crystal; symmetry; system; theory; remark; result
MgO; Fm-3m; C on O's site, charge +3, spin 1/2, about Cs symmetry, nucleus: Mg with 6 O at 1.99 to 2.15 Å and 1 C at 2.40 Å, 2.4 Å from the atom with the most spin; DD-PBE0 on HSE06 geometries; "this charge is never the stable one; the isotropic part lacks core polarization"; "²⁵Mg isotropic hyperfine coupling constant -0.93 MHz; ²⁵Mg axial hyperfine parameter b (A∥ = a + 2b) -0.24 MHz"
neutral P atom interacting with a neutral Re atom in vacuum; -; lowest-energy electronic solution found, interaction potential in units of the bare nucleus–nucleus Coulomb energy; scalar-relativistic r2SCAN; not checked against measurements; "φ(r = 0.6 Å) 0.0320; φ(r = 0.7 Å) 0.0220; φ(r = 0.8 Å) 0.0155"
InP; F-43m; stretched along [100] with all other stress components relaxed to a constant 2 GPa hydrostatic tension, stress and strain in excess of their hydrostatic values; HSE06 on r2SCAN geometries; on a coarse k-mesh that may miss the band edges; band gap at the r2SCAN maximum stress 0.00 eV
InGaZnO4 (amorphous, low density, 4.75 g/cm³); -; "O atom (neighbours Zn at 2.05 Å (which has 4 O), In at 2.17 Å (5 O), In at 2.19 Å (3 O), In at 2.30 Å (6 O); 2.94 Å from the defect) at an O vacancy (charge 0; the missing O was bonded to 2 In and 1 Zn; nearest metals In at 1.8 Å, Zn at 2.2 Å, In at 2.5 Å, Ga at 3.3 Å and In at 3.6 Å), broadening width 1 eV, energies corrected to reproduce the experimental peak in ZnO"; r2SCAN with a full core hole; "such values missed their lab check; a learned potential made the glass; includes a lasting rearrangement of the glass"; "rising-edge energy at 0.25 Mb in the O K-edge absorption spectrum 531.12 eV; center of gravity of the O K-edge absorption from 528 to 548 eV 538.13 eV; X-ray absorption peak energy Ep (O K edge, 1st of 4 peaks) 533.5 eV; O K-edge XAS peak position (peak 2 of 4) 536.1 eV; energy of the 3rd of 4 absorption maxima at the oxygen K edge 538.7 eV; position of the 4th of 4 absorption peaks at the O K edge 541.3 eV"
amorphous oxide with a metal composition of In:Ga:Zn = 4:1:1; -; "O atom (bonded to 2 In and 2 Zn; to 2 In, 1 Ga and 1 Zn without the defect; 3.09 Å from the defect) at interstitial H (charge -1; as H on metal; nearest metals In at 1.8 Å, In at 2.5 Å, In at 2.9 Å, Zn at 3.3 Å and Zn at 3.5 Å)"; r²SCAN; "such values missed their lab check; a learned potential made the glass; usually not the lowest form at this charge; includes a lasting rearrangement of the glass"; "¹⁷O quadrupole coupling C_Q (eQV_zz/h) -2.67 MHz; quadrupolar asymmetry 0.86"
BaRhGe3; I4mm; r²SCAN geometry; LAK + Boltzmann transport with a constant mean free path; "the same calculation in r2SCAN missed its lab check; a component's sign depends on the scattering that is assumed"; "ordinary Hall coefficient for B ∥ a and ωcτ ≪ 1 at 295 K (RH < 0 for electrons) -0.961 ×10⁻¹⁰ m³/C; ordinary weak-field Hall coefficient at 295 K with the field along the c axis (negative for electron-like carriers) 2.50 ×10⁻¹⁰ m³/C; directionally averaged low-field Hall coefficient R0 at T = 295 K 0.191 ×10⁻¹⁰ m³/C"
amorphous gallium zinc oxide with an atomic Ga:Zn ratio of 1:2; -; "O atom (neighbours Zn at 1.93 Å (which has 4 O), Zn at 1.97 Å (4 O), Ga at 1.99 Å (3 O), Zn at 2.28 Å (5 O); 2.59 Å from the defect) at an O vacancy (charge +1; the missing O was bonded to 1 Ga and 2 Zn; nearest metals Ga at 1.7 Å, Zn at 2.0 Å, Zn at 2.3 Å, Ga at 3.2 Å and Ga at 3.5 Å)"; LAK on r2SCAN geometries; "not checked against measurements; a learned potential made the glass; this form is never the stable one in HSE06"; "A_iso(¹⁷O) -59.7 MHz; principal value of A(¹⁷O) with the smallest magnitude -47.9 MHz; intermediate-magnitude principal value of the ¹⁷O hyperfine tensor -48.2 MHz; ¹⁷O hyperfine tensor eigenvalue of greatest magnitude -82.9 MHz"
substitutional Cl on the O site in amorphous In-Zn-O (In:Zn = 1:1); -; fourfold O site in the pristine host, with Zn at 1.93 Å and In at 2.11, 2.13 and 2.62 Å; HSE06; "a learned potential made the glass; not checked against measurements; one site in one model; includes a lasting rearrangement of the glass; in a larger cell the conduction band may take its electrons"; transition level (+/−) below Ec -1.16 eV